Calculated properties

According to PBEsol, a neutral N vacancy in BaPdN in P42/mmc, No. 131 (24-atom cell, from the pure elements) has a formation energy of 1.8 eV.
According to MS-PBEl, a neutral Si vacancy (site 11 of 11) in GeSi11C2 in Cm, No. 8 (28-atom cell, from the pure elements) (remark: doubtful: it includes the strain energy of another functional's geometry) has a formation energy of 2.5 eV.
According to HSE06, a neutral Ni vacancy (site 1 of 2) in HfTaNi6 in P-6m2 (24-atom cell, from the pure elements) (remark: doubtful: it includes the strain energy of another functional's geometry) has a formation energy of 1.8 eV.
At the PBEsol level, a neutral Nb antisite on the Ti site in Ti2NbPd in P4/mmm, No. 123 (32-atom cell, from the pure elements) shows a formation energy of 0.4 eV.
At the r2SCAN+D3(BJ)-ATM level, a neutral S vacancy (site 5 of 10) in Nb4MoS10 in R3m (45-atom cell, from the pure elements) shows a formation energy of 2.5 eV.
At the PET-OMat-S (machine-learned potential) level, a neutral Ni vacancy in NiSn2 in Fm-3m (24-atom cell, Ni-rich) shows a formation energy of 0.8 eV.
According to PBEsol, neutral interstitial Ta in TaWMoP3 in Pmm2, No. 25 (48-atom cell, from the pure elements) has a formation energy of 6.6 eV.
At the r2SCAN+rVV10 level, a neutral Rb vacancy (8-fold site) in Rb4MnBr6 in R-3c, No. 167 (44-atom cell, from the pure elements) shows a formation energy of 4.6 eV.